DFT results

Within PBEsol, a single Cu adatom on Cu(100) with a 3:1 Cu:Co mixed surface layer (remark: not checked against measurements; the added element's arrangement is assumed) is found to have a hopping diffusion barrier in the easiest direction of 0.719 eV and a barrier for exchange with a surface atom of 0.814 eV.

an isolated Zr adatom on Mo(110) was studied in r²SCAN+rVV10 (remark: this method missed its lab check on barriers), where its hopping diffusion barrier in the easiest direction equals 0.307 eV.

Within PBEsol, a lone copper adatom on a pseudomorphic Pt monolayer film on Ru(0001) (remark: not checked against measurements; the added element's arrangement is assumed) is found to have a hopping diffusion barrier in the easiest direction of 0.140 eV.

Within PBEsol, a single copper adatom on W(110) whose surface layer is a quarter In (remark: not checked against measurements; the added element's arrangement is assumed) is found to have a hopping diffusion barrier in the easiest direction of 0.832 eV.

an isolated C adatom on Ir(111) was studied in RPBE (remark: the same calculation in r2SCAN+rVV10 missed its lab check on barriers), where its hopping diffusion barrier in the easiest direction equals 0.714 eV.